First-principles data

Compound & System & Theory & Remark & Surface-normal component of the infrared intensity per cell [km/mol] \\
\hline
Si(110) covered with hydrogen except at the reacting site & band of the Si-H stretch of SiH bonded to Ge and two Si (one mode per cell) beside the reacting site before the step SiH3CH3(g) → SiH2CH3* + H* (at two bonded surface atoms (bare Ge and bare Ge)), cell covering 1.3 square nanometres & rev-vdW-DF2 & not checked against measurements & 10 \\